Computed values

Within DFT-PBE, an isolated sheet of Br4CdCu is found to have an average DOS within approximately ±0.2 eV of the Fermi level of 0.583 states/eV per atom, a spin polarization P close to the Fermi level of -89.77 % and a maximum local spin moment of 0.456 μB. Within r2SCAN+rVV10, Se4SnV (P2/m, #10) is found to have an average DOS within approximately ±0.2 eV of the Fermi level of 0.543 states/eV per atom, a spin polarization P close to the Fermi level of 56.66 % and a maximum local spin moment of 1.388 μB. Within DFT-r2SCAN, InGa2AuSb4 (Pmm2) (remark: doubtful) is found to have an average DOS within approximately ±0.2 eV of the Fermi level of 0.376 states/eV per atom. Ge2SbTe5V (P3m1, #156) was studied in DFT-r2SCAN, where its average DOS within approximately ±0.2 eV of the Fermi level equals 0.393 states/eV per atom, its spin polarization P close to the Fermi level equals 84.72 % and its maximum local spin moment equals 2.318 μB. PtS2Se2Ta (P-3m1, #164) (-1% biaxial strain in the (0001) plane) was studied in DFT-PBE, where its average DOS within approximately ±0.2 eV of the Fermi level equals 0.332 states/eV per atom. In2P2SbSc (P-6m2, #187) was studied in PBE+D3(BJ), where its average DOS within approximately ±0.2 eV of the Fermi level equals 0.361 states/eV per atom. Within DFT-PBEsol, Cu3Ni2 (C2/m, #12) (+2% biaxial strain in the (001) plane) (remark: doubtful) is found to have an average DOS within approximately ±0.2 eV of the Fermi level of 0.772 states/eV per atom. Within AM05, AgO4Sr2Tl (P4/mmm, #123) is found to have an average DOS within approximately ±0.2 eV of the Fermi level of 0.039 states/eV per atom. Sr2Cu3O5 (Immm) (-3% biaxial strain in the (100) plane) was studied in PBE+D3, where its average DOS within approximately ±0.2 eV of the Fermi level equals 0.326 states/eV per atom. Within DFT-PBE, Co5Fe3 (Pmm2, #25) is found to have an average DOS within approximately ±0.2 eV of the Fermi level of 0.891 states/eV per atom, a spin polarization P close to the Fermi level of -59.38 % and a maximum local spin moment of 2.580 μB. Mn3SnN (Pm-3m) was studied in SCAN, where its average DOS within approximately ±0.2 eV of the Fermi level equals 0.642 states/eV per atom, its spin polarization P close to the Fermi level equals -63.45 % and its maximum local spin moment equals 3.446 μB. In the lab, Mn3SnN (T1 tetragonal (c/a > 1)) shows an ordered moment of 3.5 μB (for Mn, Mn(III) site, approximate, preliminary data, neutron diffraction). Within DFT-PBEsol, AuGe2Ir (Pmn21, #31) is found to have an average DOS within approximately ±0.2 eV of the Fermi level of 0.321 states/eV per atom. Within DFT-r2SCAN, Ni2CoPtAl4 (P4/mmm) (on the lattice of Ru2CoPtAl4) is found to have an average DOS within approximately ±0.2 eV of the Fermi level of 0.446 states/eV per atom, a spin polarization P close to the Fermi level of -13.10 % and a maximum local spin moment of 0.865 μB. Within DFT-PBE, BaO4RuSr (I4mm, #107) (+2% biaxial strain in the (001) plane) is found to have an average DOS within approximately ±0.2 eV of the Fermi level of 0.691 states/eV per atom, a ΔE vs. the undeformed cell of 9.392 meV per atom and a mean in-plane normal stress in the tension-positive convention of 4.650 GPa. Fe (Fm-3m) was studied in DFT-r2SCAN (remark: doubtful), where its average DOS within approximately ±0.2 eV of the Fermi level equals 1.602 states/eV per atom and its mean carrier speed at the Fermi energy equals 3.753 10⁵ m/s. Within DFT-PBE, rutile platinic oxide is found to have an average DOS within approximately ±0.2 eV of the Fermi level of 0.472 states/eV per atom.